{"formula": "Hf2RuGe2", "sg": "P4/mbm", "case": "(100) surface, 6.4 Å film", "xc": "MS-PBEl", "density of states within about 0.2 eV of the Fermi level [states/eV per atom]": 0.655}